First-principles data

| Crystal | Space group | Theory | Absorption cross section per unit volume of a small sphere in water from 400 to 700 nm [μm²/μm³] | Absorption cross section per unit volume of a small sphere in water from 700 to 1350 nm [μm²/μm³] |
|---|---|---|---|---|
| La$_{4}$Y$_{3}$In$_{4}$ | Immm, No. 71 | DFT (r2SCAN) | 20 | 5.1 |
| NbPd$_{5}$As | P4/mmm, No. 123 | DFT (r2SCAN) | 11 | 3.1 |
| Mg3NiAu4 | P4/mmm | DFT (r2SCAN) | 13 | 3.0 |
| EuAuCd | Pnma, No. 62 | DFT (r2SCAN) | 25 | 5.2 |